First-principles data

formula; system; theory; remark; result
amorphous Ga2O3 (a-Ga2O3); "O atom (neighbours Ga at 1.84 Å (which has 4 O), Ga at 1.87 Å (4 O), Ga at 2.08 Å (5 O); 3.33 Å from the defect) at an O vacancy (charge +2; the missing O was bonded to 3 Ga; nearest metals Ga at 2.2 Å, Ga at 2.3 Å, Ga at 2.7 Å, Ga at 3.3 Å and Ga at 3.8 Å), 1 eV broadening, energy scale calibrated to ZnO's measured peak"; LAK with a full core hole on r²SCAN geometries; "not checked against measurements; a learned potential made the glass"; "O K-edge XANES peak height (absolute cross section, peak 1 of 2) 1.27 Mb; σ_abs at O K-edge peak 2 of 2 0.68 Mb"
amorphous InGaZnO4 (a-InGaZnO4); mean spectrum of 64 random O atoms, defect-free, 1 eV broadening, energy scale calibrated to ZnO's measured peak; LAK with a full core hole on r²SCAN geometries; "not checked against measurements; a learned potential made the glass"; height of the only peak in the O K-edge absorption cross-section 0.90 Mb
amorphous InGaZnO_x (In/Ga/Zn molar ratio 3/1/2); O atom (neighbours Ga at 1.85 Å (which has 4 O), Zn at 1.94 Å (4 O), In at 2.06 Å (5 O)), defect-free, quenched sample 3, 1 eV broadening, energy scale calibrated to ZnO's measured peak; r²SCAN with half a core hole; "not checked against measurements; a learned potential made the glass"; "O K-edge XANES peak height (absolute cross section, peak 1 of 4) 0.89 Mb; σ_abs at O K-edge peak 2 of 4 1.27 Mb; O K-edge absorption cross section at the 3rd of 4 peaks 0.50 Mb; cross section at the 4th of 4 maxima in the O K-edge XANES 0.49 Mb"
amorphous In-Ga oxide (In:Ga = 1:1); "O atom (of a hydroxyl; neighbours Ga at 1.95 Å (which has 5 O), In at 2.09 Å (6 O), In at 2.49 Å (6 O); H at 0.971 Å; 0.97 Å from the defect) at interstitial H (charge +1; as a hydroxyl; nearest metals Ga at 2.5 Å, Ga at 2.6 Å, In at 2.7 Å, In at 3.0 Å and In at 3.0 Å), 1 eV broadening, energy scale calibrated to ZnO's measured peak"; LAK with a full core hole on r²SCAN geometries; "not checked against measurements; a learned potential made the glass"; "O K-edge XANES peak height (absolute cross section, peak 1 of 3) 1.56 Mb; σ_abs at O K-edge peak 2 of 3 0.74 Mb; O K-edge absorption cross section at the 3rd of 3 peaks 0.68 Mb"
amorphous InGaZnO_x (In/Ga/Zn molar ratio 2/1/1); O atom (neighbours In at 2.07 Å (which has 6 O), In at 2.11 Å (5 O), In at 2.12 Å (5 O)), defect-free, quenched sample 4, 1 eV broadening, energy scale calibrated to ZnO's measured peak; r²SCAN with a full core hole; "not checked against measurements; a learned potential made the glass"; "O K-edge XANES peak height (absolute cross section, peak 1 of 4) 0.91 Mb; σ_abs at O K-edge peak 2 of 4 0.63 Mb; O K-edge absorption cross section at the 3rd of 4 peaks 0.59 Mb; cross section at the 4th of 4 maxima in the O K-edge XANES 0.53 Mb"
amorphous InGaZnO_x (In/Ga/Zn molar ratio 10/1/1); O atom (neighbours Zn at 1.98 Å (which has 4 O), Zn at 1.99 Å (5 O), In at 2.13 Å (5 O), In at 2.14 Å (5 O)), defect-free, quenched sample 4, 1 eV broadening, energy scale calibrated to ZnO's measured peak; r²SCAN with a full core hole; "not checked against measurements; a learned potential made the glass"; "O K-edge XANES peak height (absolute cross section, peak 1 of 4) 1.07 Mb; σ_abs at O K-edge peak 2 of 4 0.54 Mb; O K-edge absorption cross section at the 3rd of 4 peaks 0.51 Mb; cross section at the 4th of 4 maxima in the O K-edge XANES 0.66 Mb"
a-InGaO (In:Ga = 3:1); "O atom (neighbours Ga at 1.84 Å (which has 4 O), In at 2.10 Å (6 O), In at 2.17 Å (6 O); 2.51 Å from the defect) at an O vacancy (charge 0; the missing O was bonded to 1 In and 2 Ga; nearest metals Ga at 1.5 Å, In at 1.9 Å, Ga at 2.4 Å, Ga at 2.7 Å and Ga at 3.5 Å), 1 eV broadening, energy scale calibrated to ZnO's measured peak"; r²SCAN with half a core hole; "not checked against measurements; a learned potential made the glass"; "O K-edge XANES peak height (absolute cross section, peak 1 of 2) 0.83 Mb; σ_abs at O K-edge peak 2 of 2 0.97 Mb"
amorphous InGaZnO_x (In/Ga/Zn molar ratio 1/2/1); O atom (neighbours Ga at 1.91 Å (which has 5 O), Ga at 1.94 Å (4 O), Zn at 2.04 Å (4 O), In at 2.14 Å (6 O)), defect-free, quenched sample 4, 1 eV broadening, energy scale calibrated to ZnO's measured peak; LAK with a full core hole on r²SCAN geometries; "not checked against measurements; a learned potential made the glass"; "O K-edge XANES peak height (absolute cross section, peak 1 of 3) 1.25 Mb; σ_abs at O K-edge peak 2 of 3 0.43 Mb; O K-edge absorption cross section at the 3rd of 3 peaks 0.42 Mb"
amorphous In2O3 (a-In2O3); mean spectrum of 8 random O atoms, defect-free, quenched sample 1, 1 eV broadening, energy scale calibrated to ZnO's measured peak; r²SCAN with half a core hole; "not checked against measurements; a learned potential made the glass"; "O K-edge XANES peak height (absolute cross section, peak 1 of 2) 1.07 Mb; σ_abs at O K-edge peak 2 of 2 0.90 Mb"
amorphous In-Ga-Zn oxide (In:Ga:Zn = 5:1:3); O atom (neighbours Ga at 1.87 Å (which has 4 O), Zn at 2.00 Å (4 O), In at 2.15 Å (5 O), In at 2.43 Å (6 O)), defect-free, quenched sample 2, 1 eV broadening, energy scale calibrated to ZnO's measured peak; LAK with a full core hole on r²SCAN geometries; "not checked against measurements; a learned potential made the glass"; "O K-edge XANES peak height (absolute cross section, peak 1 of 2) 1.29 Mb; σ_abs at O K-edge peak 2 of 2 0.32 Mb"
amorphous InGaZnO_x (In/Ga/Zn molar ratio 4/1/1); "O atom (neighbours In at 2.03 Å (which has 4 O), In at 2.14 Å (4 O), In at 2.17 Å (6 O); 2.0 Å from the defect) at an O vacancy (charge +2; the missing O was bonded to 4 In; nearest metals In at 2.2 Å, In at 2.2 Å, In at 2.7 Å, In at 3.4 Å and In at 3.7 Å), 1 eV broadening, energy scale calibrated to ZnO's measured peak"; r²SCAN with a full core hole; "not checked against measurements; a learned potential made the glass; includes a lasting rearrangement of the glass"; "O K-edge XANES peak height (absolute cross section, peak 1 of 2) 1.16 Mb; σ_abs at O K-edge peak 2 of 2 0.61 Mb"
amorphous InGaZnO_x (In/Ga/Zn molar ratio 1/3/6); O atom (neighbours Ga at 1.90 Å (which has 4 O), Zn at 1.99 Å (4 O), Zn at 2.05 Å (5 O), Zn at 2.21 Å (4 O)), defect-free, quenched sample 3, 1 eV broadening, energy scale calibrated to ZnO's measured peak; r²SCAN with half a core hole; "not checked against measurements; a learned potential made the glass"; "O K-edge XANES peak height (absolute cross section, peak 1 of 4) 1.49 Mb; σ_abs at O K-edge peak 2 of 4 0.76 Mb; O K-edge absorption cross section at the 3rd of 4 peaks 0.50 Mb; cross section at the 4th of 4 maxima in the O K-edge XANES 0.60 Mb"